Calculated properties

* SnPt2U2 (space group P4/mbm, #127), +4.5% shear strain between [100] and [001]: GGA-PBEsol magnetic moment 0.73 μB per atom